First-principles data

Calculations on Cd4S2SeTe (Amm2) with PBEsol yield a Voigt–Reuss–Hill shear modulus of 15.60 GPa, an E$_{Hill}$ of 42.60 GPa, a Poisson's ratio (Voigt–Reuss–Hill average) of 0.365, a longitudinal wave velocity of the polycrystalline aggregate of 3.692 km s⁻¹ and a polycrystalline shear wave velocity of 1.702 km s⁻¹.